Computed values

With HSE06, we obtain for an As dopant on a N site (As$_\text{N}$) (site 4 of 6) in SrMoN$_3$ (P1, No. 1) (1 out of 18) a calculated widest gap near the Fermi level of 1.247 eV and a calculated gap between filled and empty levels of 1.247 eV.

Calculations on ordered MoS$_{0.75}$Se$_{0.75}$Te$_{0.5}$ (Cm, No. 8) with M06-SX yield a calculated widest gap near the Fermi level of 0.928 eV and a calculated gap between filled and empty levels of 0.928 eV.

Calculations on S_Br in Br4Cs2I2Pd (I4/mmm) (1/16 substitution) with B3LYP yield a calculated widest gap near the Fermi level of 1.501 eV, a calculated gap between filled and empty levels of 1.501 eV, a net spin moment of the cell of 1 μB and a largest spin moment on one atom of 0.460 μB.

With BEEF-vdW, we obtain for a P dopant on a Sb site (P$_\text{Sb}$) (6-fold site) in a sheet of ordered BiSbS$_{1.5}$Se$_{1.5}$ (1 out of 12) a calculated widest gap near the Fermi level of 1.111 eV and a calculated gap between filled and empty levels of 1.111 eV.